First-principles data

Compound	Space group	Case	Method	Result
BaCu₂O₂	I4₁/amd	Ba 3d core level, reference: barium, in space group 229	r2SCAN meta-GGA	binding energy from the valence band top 779.51 eV; binding energy shift -0.99 eV; initial state part of the shift -2.46 eV; screening part of the shift 1.47 eV
Ba₃TiO₅	I4/mcm	Ti 2p core level, reference: titanium, in space group 194	r2SCAN meta-GGA	binding energy from the valence band top 455.15 eV; binding energy shift 1.35 eV; initial state part of the shift -1.01 eV; screening part of the shift 2.36 eV
InAlP2	I-42d	In 3d core level, reference: indium, in space group 139	r2SCAN meta-GGA	binding energy from the valence band top 443.64 eV; binding energy shift -0.26 eV; initial state part of the shift -0.93 eV; screening part of the shift 0.67 eV
Ga₈BiAs₇	F-43m	Bi 4f core level, reference: bismuth, in space group 166	r2SCAN meta-GGA	binding energy from the valence band top 156.42 eV; binding energy shift -0.58 eV; initial state part of the shift -0.81 eV; screening part of the shift 0.23 eV
AgInS2	R-3m	Ag 3d core level, reference: silver, in space group 225	r2SCAN meta-GGA	binding energy from the valence band top 367.27 eV; binding energy shift -1.03 eV; initial state part of the shift -1.86 eV; screening part of the shift 0.82 eV
Bi12SnO20	I23	Sn 3d5/2 core level	HSE06 hybrid DFT	binding energy from the valence band top 481.43 eV
CaO₂	I4/mmm	Ca 2p core level, reference: calcium, in space group 225	r2SCAN meta-GGA	binding energy from the valence band top 345.37 eV; binding energy shift -0.83 eV; initial state part of the shift -3.54 eV; screening part of the shift 2.71 eV
AgMg₂GaTe₄	I-42m	Ga 2p core level, reference: gallium, in space group 64	r2SCAN meta-GGA	binding energy from the valence band top 1116.86 eV; binding energy shift 0.46 eV; initial state part of the shift -0.31 eV; screening part of the shift 0.77 eV
MgZnO₂	Pmc2₁	Mg 2p3/2 core level	HSE06 hybrid DFT	binding energy from the valence band top 46.73 eV
InAs	-	As 3d5/2 core level	HSE06 hybrid DFT	binding energy from the valence band top 39.75 eV
BaSi4O9	P-6c2	Ba 3d5/2 core level	HSE06 hybrid DFT	binding energy from the valence band top 773.86 eV
Bi₂GeS₄	R-3m	S 2p3/2 core level	HSE06 hybrid DFT	binding energy from the valence band top 160.30 eV